Computed values

wurtzite GaN with Lu on 8.33% of the cation sites, stress-free, one quasi-random Ga44Lu4N48 cell by r2SCAN+rVV10 → average volume per cation 23.38 Å3, axial ratio 1.616, mean internal coordinate u 0.3788
polar orthorhombic (Pca21) ZrO2 with Ba on 3.12% of the cation sites and compensating vacancies on 1.56% of the O sites, stress-free, one quasi-random Zr31BaO63 cell by r2SCAN+rVV10 → average volume per cation 34.22 Å3, mean polar displacement of the anions from their fluorite sites 0.290 angstrom
polar orthorhombic (Pca21) HfO2 with Al on 6.25% of the cation sites, Si on 3.12% of the cation sites and compensating vacancies on 1.56% of the O sites, stress-free, one quasi-random Hf29Al2SiO63 cell by r2SCAN+rVV10 → average volume per cation 32.65 Å3, mean polar displacement of the anions from their fluorite sites 0.203 angstrom
AlN with 8.33% cation-site Sc doping in the layered-hexagonal (h-BN-type) phase, layers held planar, stress-free, one quasi-random Al44Sc4N48 cell by r2SCAN+rVV10 → average volume per cation 19.97 Å3, axial ratio 1.253
polar Pca2₁ phase of HfO2 with 3.12 cat.% Sr and compensating vacancies on 1.56% of O sites, (001) film at -3% biaxial strain, one quasi-random Hf31SrO63 cell by r2SCAN+rVV10 → average volume per cation 32.04 Å3, mean polar displacement of the anions from their fluorite sites 0.304 angstrom, mean in-plane stress (tensile positive) -15.3 GPa
HfO2 in the polar orthorhombic Pca2_1 phase, clamped to the polar phase's (111) plane at +3% biaxial strain, in its own lowest orientation by r2SCAN+rVV10 → average volume per cation 34.27 Å3, mean in-plane stress (tensile positive) 9.4 GPa
tetragonal (P42/nmc) Hf0.5Zr0.5O2 with Lu on 12.5% of the cation sites and Nb on 12.5% of the cation sites, stress-free, one quasi-random Hf12Zr12Lu4Nb4O64 cell by r2SCAN+rVV10 → average volume per cation 33.51 Å3
Sn-doped antipolar orthorhombic Pbca Hf0.5Zr0.5O2 with 18.8% of the cation sites occupied by Sn, stress-free, one quasi-random Hf13Zr13Sn6O64 cell by r2SCAN+rVV10 → average volume per cation 33.14 Å3
polar o-ZrO2 co-doped on the cation sublattice with Y (6.25%) and Nb (6.25%), (001) film at 0% biaxial strain, one quasi-random Zr28Y2Nb2O64 cell, lowest unconstrained path found for polarization reversal in 32 formula units by r2SCAN+rVV10 → transition-state cell volume normalised by the number of cation sites 34.14 Å3, computed bandgap energy (at the transition state) 3.8 eV
wurtzite GaN containing 33.3 at.% yttrium relative to total cations, (0001) film at -1% biaxial strain, one quasi-random Ga32Y16N48 cell by r2SCAN+rVV10 → average volume per cation 26.24 Å3, axial ratio 1.592, mean internal coordinate u 0.3848, mean in-plane stress (tensile positive) -2.3 GPa
flat-layered hexagonal phase of AlN, with out-of-plane buckling not allowed, clamped to the wurtzite phase's (0001) plane at +1% biaxial strain by r2SCAN+rVV10 → average volume per cation 18.46 Å3, axial ratio 1.384, mean in-plane stress (tensile positive) -28.0 GPa
tetragonal (P42/nmc) ZrO2 with N on 3.12% of the anion sites and F on 3.12% of the anion sites, stress-free, Zr32O60N2F2 cell by r2SCAN+rVV10 → average volume per cation 33.77 Å3
antipolar orthorhombic (Pbca) ZrO2 with Si on 6.25% of the cation sites, clamped to the polar phase's (111) plane at 0% biaxial strain, in its own lowest orientation, one quasi-random Zr30Si2O64 cell by r2SCAN+rVV10 → average volume per cation 33.47 Å3, mean in-plane stress (tensile positive) 1.5 GPa
vacancy-compensated Al-doped HfO2 in the antipolar Pbca structure, 6.25% Al on cation sites, 1.56% V_O on O sites, clamped to the polar phase's (111) plane at 0% biaxial strain, in its own lowest orientation, one quasi-random Hf30Al2O63 cell by r2SCAN+rVV10 → average volume per cation 32.51 Å3, mean in-plane stress (tensile positive) 0.6 GPa
antipolar orthorhombic (Pbca) HfO2 with Al on 12.5% of the cation sites and compensating vacancies on 3.12% of the O sites, with the dopants filling adjacent cation planes in turn, normal to the polar phase's b axis, stress-free, Hf28Al4O62 cell by r2SCAN+rVV10 → average volume per cation 32.10 Å3
P42/nmc tetragonal ZrO2, Y on 12.5% of cation sites, compensating O vacancies on 3.12% of O sites, clamped to the polar phase's (111) plane at -2% biaxial strain, in its own lowest orientation, one quasi-random Zr28Y4O62 cell by r2SCAN+rVV10 → average volume per cation 33.62 Å3, mean in-plane stress (tensile positive) -2.7 GPa